{"formula": "ordered Cd0.6Zn0.4S", "sg": "C2", "xc": "r2SCAN+rVV10", "magnetic moment per atom [μB/atom]": 0.0}
{"formula": "Li2NiO3", "sg": "C2/m", "xc": "GW (G0W0 from r2SCAN)", "computed bandgap [eV]": 2.5}
{"formula": "BAs doped to 10^19.73 cm⁻³ with beryllium and grown at 800 °C with the anion chemical potential a fraction 1 of the way from the anion-poor to the anion-rich limit", "xc": "HSE (25% exact exchange, 33% in cubic BN) defect energies in mass action", "log₁₀ of the hole density in cm⁻³": 19.73, "common logarithm of the compensating charge per cubic centimetre": 12.6, "μ − μ_sat [eV]": 0.462}
{"formula": "Li3Bi", "sg": "Fm-3m", "xc": "HSE06+D3", "E_form [eV per atom]": -0.7, "expt.": "formation enthalpy -224 kJ/mol (BiF3 type (D0_3), 298 K)"}
{"formula": "Ba2CdAs2", "sg": "Cmc2_1", "case": "neutral Cd vacancy (V(Cd))", "xc": "r²SCAN", "change in total supercell magnetisation on introducing a vacancy [Bohr magnetons]": 0.00}
{"formula": "AlAsO4", "sg": "Cmcm", "xc": "r²SCAN", "density [g/cc]": 4.39, "decomposition energy ΔEd (compound minus competing phases) [meV/atom]": 34, "cohesive energy per atom [eV per atom]": 5.11, "expt.": "AlAsO4 (P3121): density 3.25 g/cm³"}
{"formula": "(100) Sr2Pb2Ti3O10 surface", "sg": "Fmm2", "xc": "r2SCAN+rVV10", "specific surface energy [J m-2]": 0.4}
{"formula": "Si: the Si(001) surface with 1 B, 1 Cl and 2 Si added, structure 846e45", "xc": "PBEsol", "energy relative to the starting structure [eV]": -0.84}
{"formula": "CaPb(OH)4", "sg": "P2/m", "xc": "r2SCAN+rVV10", "magnetic moment per atom [μB/atom]": 0.0}
{"formula": "PbHg(BO3)2", "sg": "R-3", "xc": "r2SCAN+rVV10", "electron density-of-states effective mass [m_e]": 0.40, "smallest principal value of the conduction-band effective mass tensor [m_e]": 0.32, "maximum directional electron effective mass [m_e]": 0.67, "splitting between the lowest and next conduction bands at the conduction band minimum [eV]": 3.47, "hole density-of-states effective mass [m_e]": 4.50, "smallest principal effective mass of holes [m_e]": 1.40}
{"formula": "ErFe2B2", "sg": "I4/mmm", "xc": "r²SCAN", "remark": "4f levels left out", "computed bandgap [eV]": 0.0}
{"formula": "Ac2HfTe5", "sg": "Pnma", "xc": "r²SCAN", "E_form [eV per atom]": -1.6}